DFT results

Compound  Space group  System  Theory  Result
Ga7AlN5As3  P3m1, trigonal  (0001) plane strained biaxially by -1.5%  DFT (LDA)  density of states within about 0.4 eV of the Fermi energy 0.103 states/eV per atom
Hf3NbN4  Pmm2  -  DFT-r2SCAN  density of states within about 0.2 eV of the Fermi energy 0.585 states/eV per atom